Q: What does a fit to the RPA's screening (on r²SCAN's bands) give for trirutile ZnSb2O6?
A: The inverse range of the screening is 1.44 Å⁻¹.

Q: What does B3LYP give for AlCd2AgO4 [I-42m]?
A: The computed least direct gap is 2.10 eV, the computed band gap with spin-orbit coupling is 1.68 eV, the density is 5.92 g/cm³ and the energy above competing phases is 28 meV/atom.

Q: What does r²SCAN give for La4P2Br3 [P-3m1]?
A: The London penetration depth without defects in r2SCAN, with any correction for spin-orbit coupling is 94 nm, the coherence length without defects in r2SCAN, with any correction for spin-orbit coupling is 2088 nm, the product of λ and the phonons' mean square energy in r2SCAN, with any correction for spin-orbit coupling is 98 meV² and the logarithmic mean energy of the phonons that couple in r2SCAN, with any correction for spin-orbit coupling is 12.3 meV.

Task: estimate the r²SCAN with the gap of HSE06, with independent particles result for CdMg3O4 [Pm-3m].
Answer: highest principal long-wave refractive index 1.83 and energy of the single oscillator that stands for its dispersion 10.1 eV

Q: What does r²SCAN+U with the gap of HSE06, with independent particles give for spinel Fe2ZnO4?
A: The film's extinction coefficient k at 248 nm is 0.78 and the film's refractive index n at 248 nm is 2.58.

Task: estimate the r²SCAN+rVV10 result for the (116) Cu2Ni5Sb surface [I4/mmm] (NM calculation).
Answer: surface energy 2.14 J/m²

Q: What does r²SCAN+U give for Cu5O10As2 [P-1]?
A: The density is 5.30 g/cm³ and the energy above competing phases is 8 meV/atom.

Task: estimate the r²SCAN+rVV10 result for Al2CaGe2O8 [P-1].
Answer: density 3.46 g/cm³, energy above competing phases 77 meV/atom and cohesive energy 5.81 eV/atom